Q: What does DFT-r2SCAN give for interstitial O in W2C in P-31m (most stable site, O next to 4 W and 3 C)?
A: The O LVM energy (lowest of 3 modes, fixed host) is 52 meV, the intermediate ħω of the three localized O modes in a rigid host lattice is 55 meV and the highest of the three localised-mode energies of oxygen (frozen host) is 97 meV.

Q: What does DFT-r2SCAN give for interstitial O in TaSi2 in P6222 (most stable site, O next to 2 Si)?
A: The O LVM energy (lowest of 3 modes, fixed host) is 33 meV, the intermediate ħω of the three localized O modes in a rigid host lattice is 41 meV and the highest of the three localised-mode energies of oxygen (frozen host) is 97 meV.